According to MACE-MPA-0 (machine-learned potential), Te-site P (site 3 of 3) in Hf4S4SeTe3 (#1) (1 in 6) (remark: doubtful: it includes the strain energy of another functional's geometry) has a substitutional energy of 0.80 eV.

At the GGA-PBEsol level, Ga substituting for B (3-fold site) in TaMn2B4 (Immm) (1 in 20) shows a substitutional energy of 4.23 eV.

At the PET-OMat-S (machine-learned potential) level, Zr-site Nb (14-fold site) in Zr3Sb4 (#139) (1 in 15) shows a substitutional energy of 1.33 eV.

According to SOGGA, At-site Br (2-fold site) in a sheet of LaAt3 (1 in 24) (remark: doubtful: it includes the strain energy of another functional's geometry) has a substitutional energy of -0.95 eV.

According to BEEF-vdW, Pd-site Zn (5-fold site) in Ca2Pd3AgSb4 (#21) (1 in 9) (remark: doubtful: it includes the strain energy of another functional's geometry) has a substitutional energy of 0.90 eV.

At the SOGGA level, Mn-site Cu in ScMnPd6 (#123) (1 in 4) (remark: doubtful: it includes the strain energy of another functional's geometry) shows a substitutional energy of 0.58 eV.

According to PET-OMat-S (machine-learned potential), Ag-site Au in AgBiF5 (#15) (1 in 4) has a substitutional energy of 0.61 eV.

At the PET-OMat-S (machine-learned potential) level, Sb substituting for Si (site 2 of 2) in Pt4Ni2GeSi2 (Pm) (1 in 8) shows a substitutional energy of 1.85 eV.